DFT results

When SnBrCl (Cmmm) is calculated with rev-vdW-DF2 (remark: without LO-TO splitting), the top zone-centre optical mode is 207 cm^-1.

When SrNiS₂O (Cmcm) is calculated with HISS+SOC (remark: doubtful: it relaxed to a cell whose proportions differ from the given one's by over 8%), the computed Eg is 1.5 eV.

We ran r2SCAN+D3(BJ) on TiHf₂NbO₈ (C222) and found that its maximum spin magnetic moment on a single atom is 0.664 μ_B.

We ran AM05 on Ba₄SnBr₁₀ (I4/m) and found that its atomic volume is 36 Å3/atom.